Computed values

Crystal, Space group, Case, Functional, Surface energy [J/m2]
HfNbCS, P-6m2, "(11-20) surface, 5.0 Å film", DFT (r2SCAN), 2.2